DFT results

r²SCAN+rVV10 run on Ba4RhCu in P2/m finished: exfoliation energy = 31.3 meV/Å², exfoliation energy = 188 meV/atom, layer states at Fermi level = 0.90 per eV per atom, layer work function = 2.33 eV, layer net moment = 0.39 μB per formula unit
DFT-r2SCAN run on NdRh3C (110) surface in Pm-3m, top layer a half-occupied layer of Rh, then NdRhC finished: tensile surface stress averaged over directions = 2.1 N/m
DFT-r2SCAN run on AgAuF4 (silver tetrafluoroaurate) in I4/mcm, (001)-oriented surface, top layer a half-occupied layer of Ag, then 2 F finished: surface energy = 0.47 J/m2
r²SCAN+rVV10 run on CsSbS2 (010) surface in P2_1/c, top layer S, then Sb, from the bulk band edges finished: electron affinity = 3.65 eV